First-principles data

1. Mg2Pb3Se4Te [Imm2, no. 44]: r²SCAN hole eff. mass (directional harmonic avg.) 1.011 m0
2. LiTaO3 [Cmmm]: GLLB-SC hole eff. mass (directional harmonic avg.) 2.470 m0
3. Ta4Fe2NiPtSn4 [I-4, no. 82]: r²SCAN hole eff. mass (directional harmonic avg.) 1.149 m0, G_VRH 85.09 GPa, Young's modulus E in the Hill approximation 220.0 GPa, c11 300.2 GPa, c12 115.4 GPa
4. LiH3NCl [P21]: r2SCAN+D3(BJ) hole eff. mass (directional harmonic avg.) 1.760 m0
5. alpha-As2Te3, +3% [001] uniaxial strain: PBEsol+D3 (remark: doubtful) hole eff. mass (directional harmonic avg.) 0.459 m0; vs experiment: unstrained As2Te3 (C2/m): hole mass = 0.5 m_e
6. TiSn3O8 [Immm, no. 71], (001) in-plane biaxial strain of -1%: GGA-PBEsol hole eff. mass (directional harmonic avg.) 1.512 m0, E_strain 4.315 meV atom⁻¹, mean in-plane stress σ_∥ (positive = tensile) -5.581 GPa
7. MgCd3Hf4N8 [C2, no. 5]: GGA-PBEsol hole eff. mass (directional harmonic avg.) 1.439 m0
8. Ag2HgSiS2Te2 [C2, no. 5]: GGA-PBEsol (remark: doubtful) hole eff. mass (directional harmonic avg.) 0.803 m0
9. KHF2 [P6_3/mmc, no. 194]: TASK (remark: doubtful) hole eff. mass (directional harmonic avg.) 7.531 m0
10. In2Te2ClBr [Cm, no. 8]: vdW-DF-cx hole eff. mass (directional harmonic avg.) 0.818 m0
11. BeCd4S5 [R3m, no. 160]: GGA-PBEsol hole eff. mass (directional harmonic avg.) 0.362 m0
12. CsRbNaAs [P6_3mc, no. 186]: HSE (remark: doubtful: two programs disagree under PBEsol) hole eff. mass (directional harmonic avg.) 0.990 m0
13. CsHgCoH6 [P312], at 3 GPa: optB86b-vdW (remark: doubtful) hole eff. mass (directional harmonic avg.) 8.371 m0
14. C10H24P2O4 [C2/m, no. 12], under 2 GPa: rev-vdW-DF2 (remark: doubtful) hole eff. mass (directional harmonic avg.) 2.466 m0
15. C10H14MgN4O8 [P-1, no. 2], under 2 GPa: rVV10 (remark: doubtful) hole eff. mass (directional harmonic avg.) 6.614 m0
16. ordered In0.5Sc0.5N [P-3m1, no. 164], at the lattice parameters of GaScN2: HLE16 (remark: doubtful) hole eff. mass (directional harmonic avg.) 1.091 m0